Calculated properties

crystal & symmetry & system & theory & remark & result \\
\hline
gas-phase dissociation TiCl3(hmds)⁺ → TiCl2(hmds)⁺ (rearranged) + Cl & - & hmds: bis(trimethylsilyl)amido & ωB97M-V//ωB97X-D3(BJ) & not checked against measurements & dissociation energy at 0 K 1.62 eV \\
amorphous Ga-Zn oxide (Ga:Zn = 1:1) & - & O atom (bonded to 3 Ga and 1 Zn; 3.78 Å from the defect) at interstitial H (charge -1; as a hydroxyl; nearest metals Zn at 2.2 Å, Zn at 2.3 Å, Ga at 2.4 Å, Ga at 2.5 Å and Zn at 2.6 Å) & HSE06 on r²SCAN geometries & such values missed their lab check; a learned potential made the glass; metals trap two of the electrons; includes a lasting rearrangement of the glass; the sign means little, as η is near 1 & quadrupole coupling C_Q of ¹⁷O 2.81 MHz \\
amorphous In-Zn oxide (In:Zn = 5:1) & - & O atom (bonded to 4 In; 3.48 Å from the defect) at interstitial H (charge +1; as a hydroxyl; nearest metals In at 2.6 Å, In at 2.7 Å, In at 2.8 Å, In at 2.9 Å and In at 3.0 Å) & HSE06 on r²SCAN geometries & such values missed their lab check; a learned potential made the glass; the sign means little, as η is near 1 & quadrupole coupling C_Q of ¹⁷O -2.15 MHz \\
Si(100)(2×1)-F, one F atop each dimer atom & - & etch step Br(g) → Br (on its neighbour Si), with the surface's Si-Si parted (the first reaction of Br• near the Si-Si dimer bond of (*Si)2(*SiF)SiF), 1.18 nm² cell & RPBE//r²SCAN+rVV10 & r2SCAN+rVV10 missed its lab check on barriers; a barrierless path may exist; a lower path may exist; another bond may react more easily; its electronic state is in doubt; other bonds change too; semilocal DFT tends to lower or remove radicals' barriers; the etchant has already bound at the start; the path was followed in a higher electronic state; the saddle may be that of another motion; without the halogen atom's spin-orbit coupling & transition-state energy (relative to the separated reactants) -0.60 eV \\
TiN(111) terminated by a full monolayer of NH on the next-layer N sites & - & band of the N-H stretch of NH bonded to three Ti (12 modes per cell), 0.9 nm² cell & r²SCAN+rVV10 & not checked against measurements; an idealized termination & infrared intensity (per cell, field normal to the surface) 5.4 km/mol \\
SnSSe (Se-Sn-S from the bottom) on ZrS2 bilayer midway between AbC AbC and AbC BcA stacking & - & sites lettered from the bottom, anions in capitals, strained to a common lattice & optB86b-vdW & not checked against measurements; sensitive to the choice of valence shells & energy relative to AbC AbC stacking 20.20 meV per unit cell; interlayer spacing between the facing atomic planes 3.132 Å \\
Al2O3 on In3GaZn2O8 (both amorphous) & - & In atom (bonded to 4 O at 2.14 to 2.44 Å and 1 Ga at 2.71 Å; 1.9 Å from the defect's centre; 0.3 Å into the amorphous In3GaZn2O8 from the interface) at an O vacancy (charge 0; 1.1 Å into the amorphous In3GaZn2O8 from the interface) in a stack & r²SCAN ΔSCF on HSE06 geometries & atoms' shifts narrowly missed their lab check; one small model of the interface; includes a wider rearrangement of the stack; atoms move off their sites & core-level In 3d binding-energy shift (relative to the same atom without the defect) -0.37 eV \\
a free-standing (-111) film of 6 cation layers cut from monoclinic (P21/c) HfO2 & - & with 2 H2O taken up on each face, doped with 2 Al for Hf and 1 O vacancy per 44 Å² cell, dopants in the outermost cation layer & LDA on r²SCAN+rVV10 geometries & not checked against measurements; includes a lasting rearrangement of the host; sensitive to the arrangement of H & change on doping in the vacuum-level step (face near the dopants minus far face) -0.80 eV \\
monoclinic ZrO2 & P21/c & Ge on Zr's site next to La on Zr's site, charge 0, spin 1/2, about C1 symmetry, nucleus: Ge with 6 O at 1.87 to 2.03 Å, part of the defect, 2.92 Å from the atom with the most spin & DD-PBE0 on HSE06 geometries & a lower, rearranged state exists; the isotropic part lacks core polarization & isotropic ⁷³Ge hyperfine coupling a 4.86 MHz; axial ⁷³Ge hyperfine coupling b (A∥ = a + 2b) 0.16 MHz \\
N replacing O, plus added H, near the interface of an amorphous Al2O3 layer on amorphous InGaZn4O7 & - & 0.3 Å into the amorphous Al2O3 from interface 1 & HSE06 & one site in one model; not checked against measurements & binding energy (positive if bound) relative to interstitial H 6.9 Å into the amorphous InGaZn4O7 (Fermi level at the CBM of amorphous InGaZn4O7) 0.36 eV \\
bixbyite Y2O3 & - & nitrogen–vacancy defect pair (N_O–V_O), charge 0, spin 1/2, about C1 symmetry, nucleus: Y with 4 O at 2.20 to 2.34 Å and 1 N at 2.25 Å, 4.25 Å from the atom with the most spin & HSE06 & - & net spin on the atom (in its Voronoi cell) 0.165 electrons; net s spin on the atom (in its PAW sphere) 0.007 electrons; net p spin on the atom (in its PAW sphere) 0.023 electrons; net d spin on the atom (in its PAW sphere) 0.041 electrons; net f spin on the atom (in its PAW sphere) 0.002 electrons \\
NbB2 & P6/mmm & Ag migration by the vacancy mechanism, on Nb's site, paired with a vacancy of Nb & RPBE on r²SCAN geometries & not checked against measurements & solute-vacancy binding energy (positive if they attract) 0.06 eV \\
wurtzite ZnO & P63mc & interstitial N, charge 0, spin 1/2, about Cs symmetry, nucleus: O with 4 Zn at 1.95 to 1.99 Å, 3.75 Å from the atom with the most spin, mean of 2 alike & r²SCAN on HSE06 geometries & in a test radical the isotropic part was over 25% off the all-electron value & isotropic ¹⁷O hyperfine coupling a -4.19 MHz; axial ¹⁷O hyperfine coupling b (A∥ = a + 2b) -1.15 MHz \\
MgO & Fm-3m & Li on Mg's site next to a vacancy of Mg, charge -1, spin 1, about C2v symmetry, nucleus: Mg with 6 O at 2.03 to 2.15 Å, 2.1 Å from the atom with the most spin, mean of 2 alike & HSE06 & - & quadrupole coupling eQVzz/h of ²⁵Mg -2.41 MHz; field-gradient asymmetry η 0.43; net spin on the atom (in its Voronoi cell) -0.005 electrons; net s spin on the atom (in its PAW sphere) -0.001 electrons; net p spin on the atom (in its PAW sphere) -0.002 electrons; net d spin on the atom (in its PAW sphere) -0.001 electrons \\
amorphous ternary oxide containing gallium and zinc in a mole ratio of 5 to 1 & - & O atom (bonded to 2 Ga and 2 Zn; 2.61 Å from the defect) at an O vacancy holding one H (charge -1; as H on metal; the missing O was bonded to 2 Ga and 2 Zn; nearest metals Zn at 1.6 Å, Ga at 1.8 Å, Ga at 2.1 Å, Zn at 2.2 Å and Ga at 3.2 Å) & HSE06 on r²SCAN geometries & such values missed their lab check; a learned potential made the glass; metals trap two of the electrons & quadrupole coupling C_Q of ¹⁷O 3.77 MHz \\
CH3OH on acac-precovered Rh(211) (1.7 acac/nm²) & - & 1.78 nm² cell, acac: acetylacetonate & RPBE//rev-vdW-DF2 & the same calculation in rev-vdW-DF2 missed its lab check on clean surfaces & adsorption energy (negative if bound) -0.36 eV \\
monolayer PbSnS2 in the SnS structure, Sn and S on top, Pb and S at the bottom & - & in a form with the polar displacement turned along the zigzag axis, on the polar form's lattice & r2SCAN & not checked against measurements & energy relative to the polar form 42.57 meV per 4-atom cell \\
additional O atom in a-W64B20N16 & - & in one cell, at the highest saddle of the easiest endless path, with nearby atoms W 1.97, W 2.02, W 2.05, W 2.36 Å away, without zero-point energy & r2SCAN & not checked against measurements; for H in metallic glasses such barriers are mostly above the measured ones; a learned potential made the glass & activation energy of permeation (per atom, from triplet O2 gas) -0.22 eV; activation energy of diffusion 2.15 eV \\
amorphous In-Ga-Zn oxide (In:Ga:Zn = 1:2:1) & - & Zn atom (bonded to 4 O and 1 H; to 4 O without the defect; 1.90 Å from the defect) at an O vacancy holding two H (charge +2; as one H on metal and a hydroxyl; the missing O was bonded to 2 Ga and 1 Zn; nearest metals Ga at 1.7 Å, Zn at 2.1 Å, Ga at 2.9 Å, Ga at 3.1 Å and Zn at 3.3 Å) & r2SCAN & such values missed their lab check; a learned potential made the glass; includes a lasting rearrangement of the glass & quadrupole coupling C_Q of ⁶⁷Zn -23.0 MHz; field-gradient asymmetry η 0.70 \\
beta-Ga2O3 & - & lithium–silicon defect pair (Li_Ga–Si_Ga), charge 0, spin 1/2, on the Ga site with 4 O at a mean 1.84 Å and the Ga site with 4 O at a mean 1.84 Å, about C1 symmetry & r²SCAN on HSE06 geometries & - & net spin on all the Ga atoms -0.02 electrons; net spin on all the Li atoms -0.01 electrons; net spin on all the O atoms 1.03 electrons; net spin on all the Si atoms 0.00 electrons \\
Al & Fm-3m & Cl atom adsorption on the (111) surface, unreconstructed, with the B step (close-packed, with a triangular microfacet), on the vicinal (332) surface with terraces 13.1 Å wide, one Cl per 8.5 Å of step, with Cl at the step, bonded to 2 Al of the step's edge & RPBE on rescaled PBEsol geometries & not checked against measurements & energy relative to its best terrace site -0.21 eV \\
the gas-phase protolysis Ti(NH2)2F2 + NH3 → Ti(NH2)3F + HF & - & - & collision-limit rate theory on ωB97M-V//ωB97X-D3(BJ) & this method missed its lab check on rates; no saddle was found, and the real rate may be far lower & log10 of an upper bound on the rate constant in cm³ molecule⁻¹ s⁻¹ (100 °C, high-pressure limit) -24.4; log10 of an upper bound on the rate constant in cm³ molecule⁻¹ s⁻¹ (200 °C, high-pressure limit) -21.2; log10 of an upper bound on the rate constant in cm³ molecule⁻¹ s⁻¹ (300 °C, high-pressure limit) -19.1; log10 of an upper bound on the rate constant in cm³ molecule⁻¹ s⁻¹ (400 °C, high-pressure limit) -17.6 \\
amorphous In-Ga-Zn oxide (In:Ga:Zn = 1:1:4) & - & O atom (bonded to 1 In and 3 Zn; 3.97 Å from the defect) at interstitial H (charge -1; as a hydroxyl; nearest metals Zn at 2.5 Å, Zn at 2.5 Å, Zn at 2.5 Å, Zn at 2.8 Å and Ga at 3.2 Å) & LAK on r²SCAN geometries & such values missed their lab check; a learned potential made the glass; it may ionize in a larger cell; metals trap two of the electrons, and in HSE06 such forms are almost never as stable as charge +1 & quadrupole coupling C_Q of ¹⁷O -2.26 MHz \\
amorphous ternary oxide containing indium and gallium in a mole ratio of 1 to 5 & - & Ga atom (bonded to 5 O at 1.89 to 2.05 Å), defect-free, quenched sample 8 & r²SCAN with semicore states & such values missed their lab check; a learned potential made the glass & quadrupole coupling C_Q of ⁷¹Ga 17.0 MHz \\